{"compound": "BiSbTe₃", "space_group": "P2/m", "system": "Ga_Sb, chemically ordered alloy", "method": "G₀W₀@r2SCAN + r2SCAN+rVV10 relaxation energies", "remark": "an unsure finite-size correction; a charge may not be stable; a lower state may be missing; spin-orbit coupling matters here, and is left out; not converged with the cell's size; not checked against measurements", "transition level ε(2−/0) measured from the VBM [eV]": 0.38}
{"compound": "Hf_Ti at the 180° (100) domain wall in tetragonal BaTiO₃", "system": "SrTiO₃-clamped a and b axes, net charge 0 on the defect, crystal coordinates (0.5, 0.5, 0.5) in the non-polar parent cell, defect density on the wall 1 per 65 Å²", "method": "r2SCAN+rVV10", "remark": "not checked against measurements", "domain-wall binding energy of the defect (positive = bound) [eV]": 0.024}